Simulation summary

gas-phase ion-pair formation e⁻ + AuMe(CNMe) → Au(CNMe)⁺ + CH3⁻ + e⁻, CNMe: methyl isocyanide by PBE0-D3(BJ)//ωB97X-D3(BJ) (remark: not checked against measurements) -> thermodynamic threshold energy at 0 K 9.86 eV
the gas-phase dissociative electron attachment e⁻ + Si(CF3)Cl → Si(CF3) + Cl⁻ by PBE0-D3(BJ)//ωB97X-D3(BJ) (remark: not checked against measurements) -> thermodynamic threshold energy at 0 K 0.92 eV
α-quartz SiO2 in P3221, N on O's site, charge +1, C1 symmetry by HSE06 at r2SCAN's lattice -> interatomic distance d_N–Si from the defect N, averaged over 2 adjacent Si atoms 1.804 angstrom
bare Cu(111) surface, reaction AlMe3 → AlMe2* + Me* (AlMe3 = trimethylaluminium) at a full inhibitor layer of butanethiol (bound by BuSH → C4H9S* + ½ H2; 6.1 per nm²), lateral cell area: 1.48 nm² by rev-vdW-DF2//r2SCAN+rVV10 (remark: not checked against measurements; the inhibitors move aside, over an unknown barrier) -> reaction energy with the products still adsorbed, referenced to the separated reactants 2.81 eV
gas-phase dissociative electron attachment e⁻ + NEtMe2 → NMe2⁻ + C2H5, parent molecule: ethyldimethylamine by r2SCAN-D4//ωB97X-D3(BJ) (remark: not checked against measurements) -> thermodynamic threshold energy at 0 K 2.45 eV
clean (100)-oriented TiN surface, tricarbonyl(1,3-cyclohexadiene)ruthenium adsorbed on a full inhibitor layer of butanethiol (bound by BuSH → C4H9S* + ½ H2; 5.6 per nm²), less one molecule per cell,, lateral cell area: 1.78 nm² by r2SCAN+rVV10 (remark: not checked against measurements; the reference layer relaxed to a lower form) -> adsorption energy for molecular (undissociated) adsorption, negative if favourable -0.49 eV
GaAs in F-43m, in compression along [100], other stresses relaxed by DFT-r2SCAN -> relative volume change at 24% compressive strain -7.9 %, relative volume change at 26% compressive strain -8.8 %, relative volume change at 28% compressive strain -9.6 %
amorphous In-Ga-Zn-O (In:Ga:Zn = 4:1:1), O atom (neighbours Zn at 1.97 Å (which has 4 O), Zn at 2.06 Å (4 O), In at 2.13 Å (6 O), In at 2.14 Å (6 O)), defect-free, melt-quenched sample 3, broadened by 1 eV, energy scale aligned to the experimental peak of ZnO by r2SCAN with half a core hole (remark: such values missed their lab check; a learned potential made the glass) -> O K-edge absorption onset at a cross section of 0.25 Mb 531.60 eV, normalized first moment of the O K-edge XAS spectrum over 528–548 eV 538.84 eV, location of the 1st of 4 maxima in the O K-edge absorption cross-section 534.4 eV, absorption peak position E_peak at the O K edge (peak 2 of 4) 536.9 eV, E_peak (O K-edge absorption, peak 3 of 4) 539.0 eV, energy position of peak 4 of 4 in the O K-edge X-ray absorption near-edge structure 545.7 eV
Al₃Sc in Pm-3m, O interstitial defect (Oᵢ), p(H₂O) = p(H₂) = 1 bar, assuming no compound formation by r2SCAN+rVV10 on rescaled r2SCAN geometries (remark: not checked against measurements; beyond the dilute limit, so only a formal value) -> log₁₀ solubility of O (O/host atomic ratio) at 100 °C 9.4, log₁₀ solubility of O (O/host atomic ratio) at 400 °C 4.4, log₁₀ solubility of O (O/host atomic ratio) at 800 °C 2.2
gaseous C7H5F3N (SMILES [NH]c1ccc(C(F)(F)F)cc1) by ωB97M-V//ωB97X-D3(BJ) (remark: not checked against measurements) -> ionization energy (adiabatic) 8.41 eV
W in Im-3m, compressed along the [100] axis, cell otherwise free to relax by DFT-r2SCAN -> deformation energy (0.8% compressive strain) 1.5 meV/atom, deformation energy (2% compressive strain) 9.6 meV/atom, deformation energy (4% compressive strain) 39.2 meV/atom, deformation energy (6% compressive strain) 90.4 meV/atom, deformation energy (8% compressive strain) 164.8 meV/atom, deformation energy (10% compressive strain) 261.3 meV/atom
one Cu atom on free-standing monolayer 1T-TiS2 with two S vacancies, one in each face and as close as they can be, where it lands by r2SCAN+rVV10 (remark: this method missed its lab check) -> distance from the sheet's mid-plane 1.16 angstrom
T-phase (P42/nmc) HfO₂ (100) film with 8 layers of metal ions and vacuum on both sides, 3.6 × 3.6 × 5.2 Å cell setting, -1.5% equibiaxial strain, adsorbate-free by r2SCAN+rVV10 (remark: not checked against measurements; the film left that phase as it relaxed, and what it became depends on the search) -> mean bond length of surface oxygen with 3 cation neighbours 2.12 angstrom, average net atomic charge (Bader) of surface oxygen with 3 cation neighbors -1.31 e
amorphous In-Ga oxide (In:Ga = 3:1), O atom (of a hydroxyl; neighbours In at 2.13 Å (which has 6 O), In at 2.27 Å (6 O), In at 2.30 Å (6 O); H at 1.003 Å; 1.0 Å from the defect) at interstitial H (charge +1; as a hydroxyl; nearest metals In at 2.5 Å, In at 2.7 Å, In at 2.7 Å, In at 2.9 Å and In at 3.0 Å) by DFT-r2SCAN (remark: such values missed their lab check; a learned potential made the glass; includes a lasting rearrangement of the glass) -> nuclear quadrupole coupling constant C_Q of ¹⁷O -3.79 MHz, quadrupolar asymmetry parameter ηQ 0.61
amorphous indium-zinc oxide (1:5 In:Zn), Zn atom (bonded to 4 O; 3.36 Å from the defect) at an O vacancy (charge +2; the missing O was bonded to 4 Zn; nearest metals Zn at 2.0 Å, Zn at 2.4 Å, Zn at 2.4 Å, Zn at 2.5 Å and Zn at 3.2 Å) by HSE06 on r2SCAN geometries (remark: such values missed their lab check; a learned potential made the glass; includes a lasting rearrangement of the glass) -> zinc-67 quadrupolar coupling C_Q 26.0 MHz
polar orthorhombic (Pca21) HfO2 with Ce on 6.25% of the cation sites, with the dopants filling adjacent cation planes in turn, normal to the polar phase's b axis, stress-free, Hf30Ce2O64 cell, single domain, axis 1 the long one and 3 along the polarization as counted from fluorite by DFT-PBEsol (remark: not checked against measurements) -> elastic modulus C44 88 GPa, elastic modulus C55 88 GPa, elastic modulus C66 126 GPa
anatase-phase TiO₂ with 1 Y substituted for Ti and 1 H inserted interstitially in a cell of 16 formula units, lowest-energy ordering sampled, stress-free Pm structure by r2SCAN+rVV10 (remark: not checked against measurements) -> proportion of the valence band edge derived from oxygen states 0.96, fractional contribution of titanium to the conduction band edge 0.97
hydrogenated amorphous silicon carbide (SiC:H) with 42% H (modelled as Si40C44H60), reaction Si-H + H2 → Si-H + H2 of one molecule with one Si-H bond, at one 1.48 Å bond picked as typical, with the attacked Si bonded to H at 1.48, C at 1.85, C at 1.87 and C at 1.89 Å, and the leaving H to 1 Si by transition-state theory on r2SCAN+rVV10 (remark: not checked against measurements; the glass is a bond-switching model; other bonds change too; may be several orders of magnitude too high; no tunnelling or back reaction) -> common logarithm of the rate constant in s⁻¹ at T = 25 °C, given a molecule neighboring the bond -36.9, log10 per-bond rate (s⁻¹, equilibrated with 1 bar of gas, 25 °C) -39.9
MgAl₂O₄ spinel, As interstitial defect (Asᵢ), chemical potentials referenced to the elemental phases by DFT-HSE06 (remark: a lower state may be missing; not checked against measurements) -> defect formation energy at mid-gap 8.54 eV, q minimizing the formation energy E_f(q) at EF = Eg/2 above the VBM 3 e, ΔEf(q = +3) with the Fermi energy at the VBM -2.23 eV, ΔEf(q = +2) with the Fermi energy at the VBM 1.45 eV, ΔEf(q = +1) with the Fermi energy at the VBM 5.25 eV, ΔEf(q = 0) with the Fermi energy at the VBM 9.27 eV
4H-SiC:B (P63mc, 0.781% of Si sites, [B] = 3.8×10²⁰ cm⁻³), r2SCAN cell dimensions of the dopant-free crystal, periodic neutral dopants, h site 4-fold coordinated by C, local point group 3m, spin-orbit effects excluded by DFT-r2SCAN (remark: the same calculation in HSE06 missed its lab check; another form is close in energy, and other methods may prefer it) -> rigid-band m*_opt of the dopant-free host at matched hole concentration 1.19 m_e, unscreened plasma frequency ħω_p (rigid-band model of the undoped host, same hole density) 0.663 eV
cation–anion codoped Pca2₁ HfO₂ (Gd on 6.25% of cation sites, F on 3.12% of anion sites), stress-free, one Hf₃₀Gd₂O₆₂F₂ SQS, monodomain, 1 = long axis, 3 = polarization direction with fluorite as the nonpolar reference by r2SCAN+rVV10 (remark: not checked against measurements) -> elastic modulus C44 92 GPa, elastic modulus C55 91 GPa, elastic modulus C66 131 GPa
B2 RuAl in Pm-3m, vacancy of Al by RPBE (remark: not checked against measurements) -> elastic dipole P, with Pij = P δij (positive for expansion of the host) -7.2 eV
solid Ni(C12H28NP2Se2)2 (C12H28NP2Se2 has SMILES CC(C)P(=[Se])(N=P([Se-])(C(C)C)C(C)C)C(C)C), molecular crystal in the P-1 structure, primitive cell of 2 formula units by r2SCAN-D4//rev-vdW-DF2 (remark: the same calculation in rev-vdW-DF2 missed its lab check on differences between like compounds) -> electronic energy change on sublimation (no vibrational terms) 193.6 kJ mol⁻¹, sublimation enthalpy at 298 K, estimated as the static lattice energy magnitude minus 2RT 188.7 kJ mol⁻¹, change in D4 dispersion energy on sublimation (static, gas minus crystal) 132.1 kJ mol⁻¹
AlH₂I adsorbed on the Al-terminated Al₃Ti(110) surface by rev-vdW-DF2 (remark: this method missed its lab check on binding energies) -> harmonic free energy of adsorption at 10 Pa and 200 °C -0.72 eV, harmonic free energy of adsorption at 10 Pa and 300 °C -0.45 eV, harmonic free energy of adsorption at 10 Pa and 400 °C -0.18 eV
diamond cubic Si in Fd-3m, interstitial Be, net spin 1 μB at charge +1 and 0 μB at charge 0, in a metastable form at charge 0 by r2SCAN + one-dimensional multiphonon theory with HSE06 coupling (remark: from an extrapolated curve; other routes probably dominate; such values missed their lab check badly, and real capture can be far faster) -> direct multiphonon electron capture cross-section at 300 K, charge state +1 6.4e-14 cm²
a-SiCN:H with 39 at.% H (modeled as Si₃₆N₂₂C₂₈H₅₄), reaction Si-N + H2S → Si-SH + H-N of one molecule with one Si-N bond, one 1.71 Å bond, chosen for its low-lying saddle point, between the attacked Si (bonded to 4 N) and the leaving N (bonded to 1 H and 2 Si, at 112° and 127° to the bond) by PBE0-D3(BJ) on r2SCAN+rVV10 geometries (remark: not checked against measurements; the glass is a bond-switching model) -> encounter complex energy relative to the infinitely separated molecule and glass -0.46 eV
m-ZrO₂(-111) hydroxylated with 4.5 bridging OH nm⁻², bis(ethylcyclopentadienyl)ruthenium adsorbed on a full inhibitor layer of ethanol (bound by EtOH + OH* → C2H5O* + H2O; 4.5 per nm²), supercell area 1.33 nm², p_gas = 10 Pa by transition-state theory on ωB97M-V//r2SCAN+rVV10 (remark: not checked against measurements; with estimated vibrations) -> log10(equilibrium coverage) of the molecularly adsorbed species at 250 °C, as a fraction of sites and with reactions neglected -6.8
hcp Ru(0001) with a flat, clean surface, slab supercell with a 101 Å² surface area per side by LAK + Boltzmann transport (remark: the same calculation in r2SCAN missed its lab check) -> 1 − p, with p the Fuchs specularity parameter (0 for specular reflection) 0.035, surface-scattering contribution to the resistivity–thickness product per surface, thick-film limit 0.25 μΩ cm nm, degree of diffuse electron scattering 1 - p without relaxation (0 when purely specular) 0.035, resistivity increase due to surface scattering times film thickness, per surface, for thick films with specularity set to zero 7.17 μΩ cm nm
the gas-phase dissociative electron attachment e⁻ + i-C3F7CN → i-C3F7 + CN⁻, parent molecule: heptafluoroisobutyronitrile by ωB97M-V//ωB97X-D3(BJ) (remark: not checked against measurements) -> thermodynamic threshold energy at 0 K 0.73 eV
clean AlN(10-10), reaction SiH4(g) → SiH3* + H* (dissociative adsorption; SiH3 goes to the N atom and H to the Al atom) at two bonded surface atoms (bare Al and bare N), 1.23 nm² cell by rev-vdW-DF2//r2SCAN+rVV10 (remark: r2SCAN+rVV10 missed its lab check on barriers) -> activation barrier relative to the adsorbed state 0.06 eV, saddle-point energy relative to the separated reactants -0.41 eV, Ea,rev 1.96 eV
L12 NbZn₃ in Pm-3m by TASK (remark: not checked against measurements) -> ρ₀λ figure of merit in the constant-mean-free-path approximation 15.0 ×10⁻¹⁶ Ω m²
amorphous In-Ga-Zn-O (In:Ga:Zn = 3:1:2), O atom (bonded to 2 In and 2 Zn; 3.16 Å from the defect) at an O vacancy (charge 0; the missing O was bonded to 3 In and 1 Zn; nearest metals Zn at 1.5 Å, In at 2.0 Å, In at 2.4 Å, In at 2.7 Å and In at 3.4 Å) by HSE06 on r2SCAN geometries (remark: such values missed their lab check; a learned potential made the glass; includes a lasting rearrangement of the glass) -> nuclear quadrupole coupling constant C_Q of ¹⁷O 1.14 MHz